Computed values

Calculations on the product complex of the gas-phase protolysis RuCp2 + HI → RuCpI + CpH (total electron spin 0) with ωB97X-D3(BJ) yield a d(Ru–C) for the bond broken by the reaction of 2.13 Å, a Mayer bond order of the Ru–C bond broken in the reaction of 2.38, a d(H–I) for the bond broken by the reaction of 2.69 Å, a Mayer bond order of the H–I bond broken in the reaction of 0.00, a r_Ru–I (bond formed during the reaction) of 2.70 Å and a Mayer bond order (MBO) of the Ru–I bond created during the reaction of 0.78.

Calculations on the band of the O-H stretch of hydrogen-bonded OH bonded to two Hf (one mode per cell) at the reacting site before the step O-H* + ZnEt2 → O-ZnEt* + C2H6 on OH-covered monoclinic HfO2(-111) (2.3 terminal OH nm⁻², 2.3 bridging OH nm⁻²) (cell area 1.3 nm²) with r2SCAN+rVV10 (remark: not checked against measurements) yield an IR band intensity per simulation cell (electric field along the surface normal) of 38 km/mol.

Calculations on H interstitial migration in titanium disilicide (#63) (slowest axis [010], without tunneling correction) with r2SCAN+rVV10 + harmonic transition-state theory on rescaled r2SCAN geometries and vibrations (remark: not checked against measurements; most of the impurity would be trapped at vacancies, so a measured diffusivity would be lower) yield a log10 of the diffusion coefficient in m²/s at 100 °C of -16.1, a log10 of the diffusion coefficient in m²/s at 400 °C of -11.2, a log10 of the diffusion coefficient in m²/s at 800 °C of -9.0, an effective activation energy of diffusivity, −k_B d(ln D)/d(1/T), at 400 °C of 0.80 eV and a log₁₀ of the diffusivity prefactor in m²/s at 400 °C of -5.2.

With PBEsol, we obtain for cobalt (#194) (uniaxial tension along [2-1-10] superimposed on a constant hydrostatic pressure of 8 GPa, other stress components relaxed, stress and strain relative to the hydrostatic state) a lowest phonon frequency at 7.5% tensile strain (small-supercell wavevectors, translational modes excluded, negative if imaginary) of 3.48 THz.

With RPBE//r2SCAN+rVV10, we obtain for the etch step *AgBr + *Br → AgBr2(g) (the Ag is an adatom, and takes Br from the terrace) on Ag(111) with a terrace Br density of 0.9 per nm² (1.15 nm² surface cell) (remark: not checked against measurements; the open-shell product is less sure) an overall activation barrier including product desorption (maximum energy increase from any state to a subsequent one) of 1.80 eV.

With r²SCAN, we obtain for a Zn atom (bonded to 4 O; to 5 O without the defect; 3.92 Å from the defect) at interstitial H (charge +1; as a hydroxyl; nearest metals Zn at 2.5 Å, Zn at 2.5 Å, In at 2.6 Å, Zn at 2.7 Å and In at 2.7 Å) in amorphous In-Ga-Zn oxide (In:Ga:Zn = 1:1:4) (remark: such values missed their lab check; a learned potential made the glass; includes a lasting rearrangement of the glass) a zinc-67 quadrupolar coupling C_Q of 25.4 MHz and an EFG tensor asymmetry of 0.80.

With rev-vdW-DF2, we obtain for a 3-layer stack of H-MoTe2 in AbA BcB CaC stacking (sites labeled bottom to top, uppercase for anions and lowercase for cations) (remark: not checked against measurements) a valence band edge E_v relative to the vacuum above the top surface of -5.064 eV and an E_CBM − E_vac (top side) of -4.177 eV.

With transition-state theory on r2SCAN+rVV10, we obtain for the reaction Si-O + H2 → Si-H + H-O of one molecule with one Si-O bond in organosilicate glass (SiCOH) with two methyl groups to three Si (modelled as Si27C18O45H54) (at one 1.63 Å bond picked for a low product, with the attacked Si bonded to 3 O and 1 C, and the leaving O to 2 Si at an angle of 140° to the bond) (remark: not checked against measurements; the glass is a bond-switching model; may be several orders of magnitude too high; no tunnelling or back reaction) a log₁₀ of the elementary-step rate constant in s⁻¹ once the molecule has reached the bond, at 25 °C of -33.9 and a log10 of the reaction rate per bond in s⁻¹ at 25 °C, in equilibrium with the gas at 1 bar of -35.9.

With rev-vdW-DF2, we obtain for NBN(ads) → BN(ads) + N(ads) on the Rh(111) surface (remark: this method missed its lab check) an activation energy from the adsorbed reactant of 1.07 eV.

Calculations on an isolated Ru adatom at the B step of Ru(0001) (triangular microfacet) whose edge row has Mn in every third site with transition-state theory on RPBE with PBEsol's prefactor (remark: the same calculation in r2SCAN+rVV10 missed its lab check on barriers; functionals disagree on its spin; the added element's arrangement is assumed) yield a per-path rate constant for hopping along the foot of the step at 25 °C of 7.2 s⁻¹, a per-path rate constant for hopping along the foot of the step at 100 °C of 1300 s⁻¹, a per-path rate constant for hopping along the foot of the step at 250 °C of 510000 s⁻¹ and a per-path rate constant for hopping along the foot of the step at 400 °C of 1.4e+07 s⁻¹.

Calculations on the Se–La pair (neutral atoms, isolated) (lowest-energy spin-unrestricted solution found) with scalar-relativistic MP2 (remark: unlike r2SCAN's) yield a net unpaired electron count at an internuclear distance of 1.1 Å of 1.

Calculations on CH2CH(ads) → CH2(ads) + CH(ads) on mixed-terminated (N/Ti) TiN(100) with harmonic transition-state theory on r2SCAN+rVV10//rev-vdW-DF2 (remark: the same calculation in rev-vdW-DF2 missed its lab check on barriers) yield a log10(k_f/s⁻¹) at 200 °C of -11.1, a log10(k_f/s⁻¹) at 300 °C of -7.1, a log10(k_f/s⁻¹) at 400 °C of -4.2 and a log10 k_b (s⁻¹ per site, unit coverages) at 300 °C of 8.8.